At the HSE06 hybrid DFT level, the (110) surface of SrIn2I4 in C2/m (13.3 Å film) shows a computed smallest direct gap of 3.396 eV.